crystal  space group  system  theory  result
hexagonal Sb2Te  P-3m1  Rh-for-Sb substitution (site 1 of 3), substitution level 1/24  r2SCAN+D3(BJ)  unit-cell parameter a 4.263 Å; unit-cell edge length c 17.50 Å; average distance from the dopant site to its 3 nearest neighbors 2.661 Å; relative variation of the volume per atom -3.465 %
HfWAs2  Pmc2_1  -  r²SCAN  unit-cell parameter a 3.493 Å; b-axis length 6.504 Å; unit-cell edge length c 6.343 Å; crystal density 11.80 g/cm^3; mean nearest-neighbor separation 2.579 Å; average bond length from Hf to its 8 closest atoms 2.800 Å
Ag2ZnAlTe4  C2  -  r²SCAN  unit-cell parameter a 8.928 Å; b-axis length 12.15 Å; unit-cell edge length c 6.313 Å; crystal density 5.613 g/cm^3; mean nearest-neighbor separation 2.668 Å; average bond length from Zn to its 4 closest atoms 2.642 Å
Rb4Au2SbBi  Amm2  Cd-for-Au substitution, substitution level 1/8  r²SCAN  unit-cell parameter a 6.868 Å; b-axis length 11.11 Å; unit-cell edge length c 8.182 Å; average distance from the dopant site to its 2 nearest neighbors 2.850 Å; relative variation of the volume per atom 0.313 %